First-principles data

We ran r²SCAN on a Ga atom (bonded to 5 O; 2.49 Å from the defect) at interstitial H (charge +1; as a hydroxyl; nearest metals Ga at 2.3 Å, Ga at 2.4 Å, Ga at 2.5 Å, Ga at 2.7 Å and Ga at 3.1 Å) in a-Ga2O3 (remark: not checked against measurements; a learned potential made the glass; without the cell's charged background, about 0.2 eV higher per unit of positive charge; with the core hole its sign may differ) and found that its initial-state contribution to the Ga 1s binding energy shift from the average over Ga atoms in the defect-free film is 0.04 eV and its ΔE_B(Ga 1s, initial state) with respect to the same site in the defect-free cell is 0.16 eV. We ran r²SCAN on a Ga atom (bonded to 4 O; 3.08 Å from the defect) at interstitial H (charge +1; as a hydroxyl; nearest metals Ga at 2.5 Å, Ga at 2.5 Å, Ga at 2.7 Å, Ga at 2.8 Å and Ga at 3.1 Å) in amorphous In-Ga oxide (In:Ga = 1:5) (remark: not checked against measurements; a learned potential made the glass; without the cell's charged background, about 0.2 eV higher per unit of positive charge; with the core hole its sign may differ) and found that its initial-state contribution to the Ga 1s binding energy shift from the average over Ga atoms in the defect-free film is 0.08 eV and its ΔE_B(Ga 1s, initial state) with respect to the same site in the defect-free cell is 0.08 eV.